compound	symmetry	system	theory	remark	result
La4Sb3	I-43d	r2SCAN structure	HSE06 + Boltzmann transport with a constant relaxation time	the same calculation in r2SCAN missed its lab check on Hall coefficients for a constant mean free path; without dispersion, so weakly bound layers or chains may lie too far apart; the mean Hall coefficient's sign depends on the scattering that is assumed	ordinary RH at 295 K (low-field limit, negative if electron-like) -0.797 ×10⁻¹⁰ m³/C
a-Si3N4 slab terminated by NH2 (4.3 nm⁻²) and NH (4.3 nm⁻²)	-	reaction N-H* + MoOF4 → N-MoF4(OH)*, 1.16 nm² surface unit cell, gas-phase pressure of 10 Pa	transition-state theory on HSE06-D3(BJ)//r²SCAN+rVV10	r2SCAN+rVV10 missed its lab check on sticking probabilities; a higher saddle may lie on the way; an electron probably moves on adsorption; its edge-sharing tetrahedra may be unusually reactive; one patch of a glass that a learned potential made; the product can fall back, so it assumes a further step that takes 1 s; the saddle may be that of another motion; the slab has a lower form; with estimated vibrations	log10 of the net rate per site in s⁻¹ at 150 °C, for this reaction in the absence of competing ones -15.2; log10 of the net rate per site in s⁻¹ at 250 °C, for this reaction in the absence of competing ones -12.3; log10 of the net rate per site in s⁻¹ at 350 °C, for this reaction in the absence of competing ones -11.2; log10 of the net rate per site in s⁻¹ at 450 °C, for this reaction in the absence of competing ones -11.3